At the HSE06 level, monoclinic Ca₆BiGe₈O₂₄ [C2] shows a ΔHf of -2.12 eV per atom.
At the PBEsol level, hexagonal LaOsSiH₂ [P6₃/mmc] shows a ΔHf of -0.60 eV per atom.
According to r²SCAN+rVV10, an orthorhombic Tb₅Ag₂Sb(511) slab [Fmmm] has a WF of 3.45 eV.
According to G0W0 from r²SCAN, chalcopyrite MgSiP₂ has a theoretical lowest direct G₀W₀ quasiparticle gap including SOC of 2.34 eV and a theoretical energy difference between the lowest direct and fundamental quasiparticle gaps (G₀W₀ including spin–orbit coupling) of 0.00 eV.
At the r²SCAN+U level, triclinic LaY₈Mn₇O₂₄ [P1̄] shows a bulk modulus B0 of 158 GPa.
According to r²SCAN+rVV10, orthorhombic ThNi₃ [Immm] has a modulus of rigidity of 37 GPa and a Young's modulus of 102 GPa.
At the r²SCAN level, monoclinic Pb₂Lu₁₁Y₁₁O₃₆ [Pm] shows a ΔHf of -3.56 eV per atom.
According to r²SCAN+rVV10, tetragonal ordered In₀.₂₅Ga₀.₅Al₀.₂₅As [I4̄2m] has a bulk modulus B0 of 71 GPa.
According to HSE06, triclinic PbGa₈Ti₇O₂₈ [P1] has an atomic volume of 12.6 Å3/atom.
According to the study of doping limits (r²SCAN+rVV10, against HSE06's band edges), rhombohedral ordered K₀.₅Na₀.₅Li₂Sb [R3̄m] has an E_pin(p-type) − E_VBM of -0.65 eV and an n-type pinning energy below the CBM of 0.77 eV.
According to r²SCAN, a tetragonal Fe₅Pt₄Au(001) slab [P4/nmm] has a surface energy σ of 0.87 J/m^2.
At the r²SCAN+rVV10 level, trigonal Lu₂MgHfTe₆ [P3̄1m] shows a ΔHf of -1.24 eV per atom.